Calculated properties

When a C atom (in C3H5O2; bonded to 2 O and C) of reacted EtCOOH (split into C3H5O2 (on Si) and H (on O)) on dried amorphous SiO₂ substrate with exposed, strained silicon sites and 1.4 × 10¹⁴ free OH groups per cm² (surface concentration Γ = 0.69 nm⁻²) is calculated with r2SCAN ΔSCF on r2SCAN+rVV10 geometries (remark: not checked against measurements; one small patch, and a learned potential made the glass; the surface is metastable, as it has a lower form; other products may be lower; less sure, as electrons probably drifted into a level that the hole pulls down), the core-level C 1s binding-energy shift (relative to C bonded to 2 O and C in gaseous EtCOOH) is -0.01 eV and the final-state (screening) part of the C 1s shift (relative to C bonded to 2 O and C in gaseous EtCOOH) is -0.98 eV. When a C atom (bonded to 3 H and C) of intact adsorbed EtOH on am-HfO₂ with a surface OH concentration of 6.7 per nm² (surface concentration Γ = 0.84 nm⁻²) is calculated with PBEsol ΔSCF on r2SCAN+rVV10 geometries (remark: not checked against measurements; one small patch, and a learned potential made the glass), the core-level C 1s binding-energy shift (relative to C bonded to 3 H and C in gaseous EtOH) is -1.13 eV. We ran RPBE ΔSCF on r2SCAN+rVV10 geometries on a C atom (in C7H9; bonded to H and 2 C, and to Ru of the surface; C-C 1.43 to 1.45 Å, C-surface Ru 2.23 Å; one of 3 alike) of the adsorbed product of the step Ru(EtCp)2 → Ru(EtCp)* + EtCp* on Ru(0001), with a quarter layer of O in hcp hollows (2×2) (coverage 0.99 per nm²) (remark: not checked against measurements; the product may have lower forms) and found that its EB(C 1s) + Φ(adsorbate-free surface) − EB(C 1s of C bonded to H, 2 C and Ru in gaseous Ru(EtCp)2, heavy neighbors at 1.43, 1.43 and 2.18 Å) is -0.56 eV. When a C atom (in C14H17Ru; bonded to 2 H and C, and to Ir of the surface) of the adsorbed product of the step Ru(EtCp)2 → C14H17Ru* + H* (Ru(EtCp)2 dissociates at a C-H bond of an ethyl's CH3) on Ir(111), with a quarter layer of O in fcc hollows (2×2) (coverage 0.98 per nm²) is calculated with PBEsol ΔSCF on r2SCAN+rVV10 geometries (remark: not checked against measurements; the product may have lower forms), the core-level C 1s binding-energy shift (relative to C bonded to 2 H and 2 C in gaseous Ru(EtCp)2, after adding the adsorbate-free surface's work function) is -1.79 eV. We ran r2SCAN ΔSCF on r2SCAN+rVV10 geometries on a C atom (bonded to 3 H, and to Al of the surface) of intact adsorbed AlMe3 on Al₂O₃ (amorphous, 7.2 surface F per nm²) (surface concentration Γ = 0.90 nm⁻²) (remark: not checked against measurements; one small patch, and a learned potential made the glass; the surface is metastable, as it has a lower form; partly dissociated, with a bond stretched by over 18%; at best metastable, as a reacted form is lower; a bond of the surface opens) and found that its shift in C 1s binding energy from that of C bonded to 3 H and Al in gaseous trimethylaluminum (TMA) is 1.09 eV, its ΔBE_initial(C 1s) vs. C bonded to 3 H and Al in AlMe3(g) is 2.10 eV and its final-state (screening) part of the C 1s shift (relative to C bonded to 3 H and Al in gaseous AlMe3) is -1.01 eV. When a pair made of C at the N position and C at the Si position (C(N)–C(Si)) in β-Si₃N₄ (P6₃/m) (charge -3, on the N site with 3 Si at 1.73 to 1.74 Å, atom: C with 1 C at 1.37 Å and 2 Si at 1.81 to 1.82 Å, part of the defect) is calculated with HSE06 ΔSCF on r2SCAN geometries (remark: such values missed their lab check), the C 1s core-level binding energy shift relative to substitutional C on the Si site in charge state 0 is -8.35 eV. When a pair made of a substitutional N impurity and C in an interstitial position (N(Si)–Cᵢ) in Si (charge +1, atom: C with 4 Si at 1.86 to 2.04 Å, part of the defect) is calculated with PBEsol ΔSCF on r2SCAN geometries (remark: such values missed their lab check; one k-point can split like atoms by about 0.3 eV), the C 1s core-level binding energy shift relative to substitutional C on the Si site in charge state 0 is 0.27 eV. When a C atom (bonded to H and 2 C, and to Ta of the surface; C-C 1.37 to 1.49 Å, C-surface Ta 2.78 Å; one of 2 alike) of intact adsorbed pyridine on distorted, bare (100) slab of cubic TaN (surface concentration Γ = 0.65 nm⁻²) is calculated with r2SCAN ΔSCF on r2SCAN+rVV10 geometries (remark: not checked against measurements; the thin slab distorts; the surface is metastable, as it has a lower form; the slab is probably too thin, so it may be 0.4 eV off), the core-level C 1s binding-energy shift (relative to C bonded to H and 2 C in gaseous pyridine, 1.39 and 1.39 Å from its heavy neighbours, after adding the adsorbate-free surface's work function) is -2.82 eV, the initial-state part of the C 1s shift (relative to C bonded to H and 2 C in gaseous pyridine, 1.39 and 1.39 Å from its heavy neighbours, after adding the adsorbate-free surface's work function) is 0.07 eV and the final-state (screening) part of the C 1s shift (relative to C bonded to H and 2 C in gaseous pyridine, 1.39 and 1.39 Å from its heavy neighbours, after adding the adsorbate-free surface's work function) is -2.89 eV.